orthorhombic ordered Mg0.5Zn0.5O in Pmm2, orthorhombic, P-4m2-type ordering by DFT-PBE (remark: doubtful: it includes the strain energy of another functional's geometry) -> configurational energy (Pm ordering taken as zero) -0.304 meV/atom